Simulation summary

Task: estimate the ωB97M-V//r²SCAN+rVV10 result for the reaction Al* + F* + CH3SH(g) → Al(SCH3)* + HF(g) at a top Al atom (originally bonded to 6 F) on α-AlF3(01-12) at its sixfold site (1.92 nm² cell) (remark: not checked against measurements).
Answer: reaction energy of ligand uptake 0.77 eV

Task: estimate the RPBE//r²SCAN+rVV10 result for the reaction Zr* + F* + HNMe2(g) → Zr(NMe2)* + HF(g) at a top Zr atom (originally bonded to 6 F; already out on the surface, 6.4 Å from its lattice site) on F-terminated m-ZrO2(-111) (18.0 F nm⁻²) (in a rebuilt form of the surface, 1.33 nm² cell) (remark: not checked against measurements; includes a rearrangement of the surface; the surface has many rebuilt forms, and lower ones may exist; the surface is metastable, as it has a lower form).
Answer: reaction energy of ligand uptake 1.72 eV

Task: estimate the HSE06-D3(BJ)//r²SCAN+rVV10 result for the reaction Zr* + F* + SiH4(g) → ZrH* + SiH3F(g) at a top Zr atom (originally bonded to 6 F) on β-ZrF4(-111) (1.80 nm² cell) (remark: not checked against measurements).
Answer: reaction energy of ligand uptake 1.12 eV